We ran HSE06 on monoclinic CdAl₄As₂P₂S [Pm] ((001) biaxial strain, ε = +1.5%) and found that its maximum first-shell bond length around arsenic is 2.577 Å and its lattice strain perpendicular to the (001) planes is -0.803 %.
When rhombohedral TlGaF₆ [R3̄] ((0001) biaxial strain, ε = +3%) is calculated with PET-OMAD-S+D3(BJ) (machine-learned potential), the average volume per atom is 13.7 Å³/atom.
When tetragonal Cr₂FeGaN [P4/mmm] is calculated with r²SCAN, the shear sound speed (polycrystalline) is 2.931 km s⁻¹ and the Debye temperature from elastic constants is 425.2 K.
When C18H16S2 [P21/c] (at 4.5 GPa) is calculated with HSEsol (remark: doubtful), the hole effective mass (harmonic mean over directions) is 2.350 m0.